Calculated properties

tetragonal Cd1 Cu2 Sn1 Te4 [#121], H in an interstitial position / the study of a defect (r²SCAN+rVV10, against HSE06's band edges) / ΔEf of the defect at midgap under optimal growth conditions for its formation 1.72 eV
wurtzite InP [P63mc], Ni on In's site / the study of a defect (r²SCAN, against HSE06's band edges) / ΔEf of the defect at midgap under optimal growth conditions for its formation 1.89 eV
orthorhombic LaYO3, F in an interstitial position / the study of a defect (r²SCAN, against HSE06's band edges) / ΔEf of the defect at midgap under optimal growth conditions for its formation 0.42 eV / formation energy of interstitial F at mid-gap, referenced to elemental F -3.40 eV
rhombohedral Al1 S1 [#160], Fe in an interstitial position / the study of a defect (r²SCAN+rVV10, against HSE06's band edges) / ΔEf of the defect at midgap under optimal growth conditions for its formation 2.03 eV / ΔEf of the interstitial (EF at mid-gap, μ of the pure element) 1.12 eV
monoclinic Cu2 Mg1 S1 Se3 Si1 [#8], As substitutional on Si / the study of a defect (r²SCAN, against HSE06's band edges) / ΔEf of the defect at midgap under optimal growth conditions for its formation 1.60 eV
triclinic Hf3 O12 Sc4 [#2], Pd substitutional on Sc / the study of a defect (r²SCAN, against HSE06's band edges) / ΔEf of the defect at midgap under optimal growth conditions for its formation 1.09 eV
triclinic ordered Hf0.875Zr0.125O2 [#2], F substitutional on O / the study of a defect (r²SCAN, against HSE06's band edges, with one trapped carrier's self-interaction removed) / ΔEf of the defect at midgap under optimal growth conditions for its formation -1.41 eV
orthorhombic Os1 Te2 [#58], H in an interstitial position / the study of a defect (r²SCAN, against HSE06's band edges) / ΔEf of the defect at midgap under optimal growth conditions for its formation 1.42 eV
monoclinic As1 Be1 P1 Sn1 [#9], Sn-on-As antisite defect / the study of a defect (r²SCAN, against HSE06's band edges) / ΔEf of the defect at midgap under optimal growth conditions for its formation 1.33 eV
rhombohedral Ga7 Te10 [#155], Cd in an interstitial position / the study of a defect (r²SCAN+rVV10, against HSE06's band edges) / ΔEf of the defect at midgap under optimal growth conditions for its formation 1.11 eV / ΔEf of the interstitial (EF at mid-gap, μ of the pure element) 0.18 eV
wurtzite CdSe, Cu in an interstitial position / the study of a defect (r²SCAN, against HSE06's band edges) / ΔEf of the defect at midgap under optimal growth conditions for its formation 0.63 eV / ΔEf of the interstitial (EF at mid-gap, μ of the pure element) 0.63 eV
Sn3WO6 [C2/c], interstitial Br / the study of a defect (r²SCAN+rVV10, against HSE06's band edges) / ΔEf of the defect at midgap under optimal growth conditions for its formation 1.98 eV / ΔEf of the interstitial (EF at mid-gap, μ of the pure element) 0.74 eV
forsterite (Mg2SiO4) [Pnma], Tl on Si's site / the study of a defect (r²SCAN, against HSE06's band edges) / ΔEf of the defect at midgap under optimal growth conditions for its formation 2.20 eV
cinnabar-type HgSe, Na substitutional on Hg / the study of a defect (r²SCAN+rVV10, against HSE06's band edges, with one trapped carrier's self-interaction removed) / ΔEf of the defect at midgap under optimal growth conditions for its formation 0.33 eV
trigonal Al1 C1 N1 Si1 [#156], S in an interstitial position / the study of a defect (r²SCAN, against HSE06's band edges) / ΔEf of the defect at midgap under optimal growth conditions for its formation 7.07 eV / ΔEf of the interstitial (EF at mid-gap, μ of the pure element) 5.97 eV
monoclinic As2 Ca2 Cd1 [#8], C substitutional on As / the study of a defect (r²SCAN+rVV10, against HSE06's band edges) / ΔEf of the defect at midgap under optimal growth conditions for its formation 2.66 eV
tetragonal As1 In1 S4 [#82], Cl in an interstitial position / the study of a defect (r²SCAN, against HSE06's band edges) / ΔEf of the defect at midgap under optimal growth conditions for its formation 1.92 eV / ΔEf of the interstitial (EF at mid-gap, μ of the pure element) 0.68 eV
Ruddlesden-Popper Ba2ZrO4 [#139], F in an interstitial position / the study of a defect (r²SCAN, against HSE06's band edges) / ΔEf of the defect at midgap under optimal growth conditions for its formation 0.66 eV / ΔEf of the interstitial (EF at mid-gap, μ of the pure element) -3.35 eV
orthorhombic As1 S6 Sb3 [#26], Ni substitutional on Sb / the study of a defect (r²SCAN+rVV10, against HSE06's band edges) / ΔEf of the defect at midgap under optimal growth conditions for its formation 0.85 eV
stannite Cu2HgSnS4, P in an interstitial position / the study of a defect (r²SCAN, against HSE06's band edges) / ΔEf of the defect at midgap under optimal growth conditions for its formation 2.89 eV / ΔEf of the interstitial (EF at mid-gap, μ of the pure element) 2.77 eV
cubic B1 N1 [#216], Co substitutional on B / the study of a defect (r²SCAN, against HSE06's band edges) / ΔEf of the defect at midgap under optimal growth conditions for its formation 5.29 eV
ferroelectric SrBi2Ta2O9, Sn substitutional on Bi / the study of a defect (r²SCAN, against HSE06's band edges) / ΔEf of the defect at midgap under optimal growth conditions for its formation 1.04 eV
monoclinic HfO2 [P21/c], interstitial Ag / the study of a defect (r²SCAN, against HSE06's band edges) / ΔEf of the defect at midgap under optimal growth conditions for its formation 4.51 eV / ΔEf of the interstitial (EF at mid-gap, μ of the pure element) 4.51 eV
orthorhombic Cs2 Se2 [#55], H in an interstitial position / the study of a defect (r²SCAN+rVV10, against HSE06's band edges, with one trapped carrier's self-interaction removed) / ΔEf of the defect at midgap under optimal growth conditions for its formation 0.61 eV
rhombohedral I1 Pb2 Sb1 [#166], O in an interstitial position / the study of a defect (r²SCAN+rVV10, against HSE06's band edges) / ΔEf of the defect at midgap under optimal growth conditions for its formation 0.56 eV / ΔEf of the interstitial (EF at mid-gap, μ of the pure element) -2.02 eV
orthorhombic ordered Mg0.25Cd0.75Te [#38], Sn substitutional on Te / the study of a defect (r²SCAN+rVV10, against HSE06's band edges, with one trapped carrier's self-interaction removed) / ΔEf of the defect at midgap under optimal growth conditions for its formation 1.94 eV
cristobalite-type BAsO4 [#82], Be substitutional on B / the study of a defect (r²SCAN, against HSE06's band edges, with one trapped carrier's self-interaction removed) / ΔEf of the defect at midgap under optimal growth conditions for its formation 0.59 eV
monoclinic Al7 B1 N8 [#8], As in an interstitial position / the study of a defect (r²SCAN, against HSE06's band edges) / ΔEf of the defect at midgap under optimal growth conditions for its formation 5.91 eV / ΔEf of the interstitial (EF at mid-gap, μ of the pure element) 5.91 eV
brownmillerite Ba2In2O5, O self-interstitial / the study of a defect (r²SCAN, against HSE06's band edges, with one trapped carrier's self-interaction removed) / ΔEf of the defect at midgap under optimal growth conditions for its formation 0.75 eV / ΔEf of the interstitial (EF at mid-gap, μ of the pure element) -0.35 eV
BeGeN2 [Pna21], interstitial Zn / the study of a defect (r²SCAN, against HSE06's band edges) / ΔEf of the defect at midgap under optimal growth conditions for its formation 6.85 eV / ΔEf of the interstitial (EF at mid-gap, μ of the pure element) 6.85 eV
B1 MgO, F substitutional on O / the study of a defect (r²SCAN, against HSE06's band edges) / ΔEf of the defect at midgap under optimal growth conditions for its formation -0.52 eV
Ga2BiP [I-42d], Cr on Ga's site / the study of a defect (r²SCAN, against HSE06's band edges) / ΔEf of the defect at midgap under optimal growth conditions for its formation 1.34 eV